Compound & Space group & Method & Result \\
\hline
Rb2ZrCl2F4 & C2/m & r2SCAN & density of states effective mass for electrons 8.8 m₀; effective DOS N$_{c}$ (T = 300 K) 6.6e+20 cm⁻³; gap to the next-higher conduction band 0.02 eV; hole effective mass 8.6 m₀; density-of-states mass m$_{d}$* for holes 14 m₀; N$_{v}$ at room temperature 1.4e+21 cm⁻³ \\
lithium scandium indium chloride (LiScIn$_{2}$Cl$_{6}$) & #225 & r2SCAN+rVV10 & density of states effective mass for electrons 9.0 m₀; effective DOS N$_{c}$ (T = 300 K) 6.8e+20 cm⁻³; gap to the next-higher conduction band 0.00 eV; hole effective mass 0.90 m₀; density-of-states mass m$_{d}$* for holes 2.2 m₀; N$_{v}$ at room temperature 8.2e+19 cm⁻³ \\
K$_{3}$LiP$_{2}$O$_{7}$ & #20 & r2SCAN & density of states effective mass for electrons 0.52 m₀; effective DOS N$_{c}$ (T = 300 K) 9.4e+18 cm⁻³; gap to the next-higher conduction band 0.78 eV; hole effective mass 13 m₀; density-of-states mass m$_{d}$* for holes 13 m₀; N$_{v}$ at room temperature 1.2e+21 cm⁻³ \\
YO2 & P-1 & r2SCAN & density of states effective mass for electrons 4.4 m₀; effective DOS N$_{c}$ (T = 300 K) 2.3e+20 cm⁻³; gap to the next-higher conduction band in the same spin channel 4.25 eV; energy offset to the CBM of the other spin channel 4.21 eV; hole effective mass 3.1 m₀; density-of-states mass m$_{d}$* for holes 2.1 m₀ \\
Li4Ca3Si2N6 & C2/m & r2SCAN & density of states effective mass for electrons 1.1 m₀; effective DOS N$_{c}$ (T = 300 K) 2.9e+19 cm⁻³; gap to the next-higher conduction band 1.09 eV; hole effective mass 0.94 m₀; density-of-states mass m$_{d}$* for holes 2.0 m₀; N$_{v}$ at room temperature 7.3e+19 cm⁻³ \\
Au$_{2}$SbS$_{2}$ & #12 & r2SCAN+rVV10 & density of states effective mass for electrons 1.1 m₀; effective DOS N$_{c}$ (T = 300 K) 2.9e+19 cm⁻³; gap to the next-higher conduction band 1.40 eV; hole effective mass 0.84 m₀; density-of-states mass m$_{d}$* for holes 0.93 m₀; N$_{v}$ at room temperature 2.3e+19 cm⁻³ \\
Y2Ga3Al3(BO3)8 & P1 & r2SCAN & density of states effective mass for electrons 3.4 m₀; effective DOS N$_{c}$ (T = 300 K) 1.5e+20 cm⁻³; gap to the next-higher conduction band 0.13 eV; hole effective mass 9.3 m₀; density-of-states mass m$_{d}$* for holes 10 m₀; N$_{v}$ at room temperature 8.2e+20 cm⁻³ \\
rubidium tin vanadium bromide (RbSn$_{2}$VBr$_{8}$) & #2 & r2SCAN+U+rVV10 & density of states effective mass for electrons 3.1 m₀; effective DOS N$_{c}$ (T = 300 K) 1.4e+20 cm⁻³; gap to the next-higher conduction band in the same spin channel 0.97 eV; energy offset to the CBM of the other spin channel 1.30 eV; hole effective mass 2.8 m₀; density-of-states mass m$_{d}$* for holes 4.0 m₀ \\